| crystal | functional | work per unit area to separate the interface into two free surfaces [J m⁻²] | closest atomic contact across the interface [Å] | interface dipole potential [eV] |
|---|---|---|---|---|
| R-3m NaYS2 (10-14) on top of F-43m BAs (110), lattice match 3 | r2SCAN+rVV10 | 0.372 | 1.97 | -0.840 |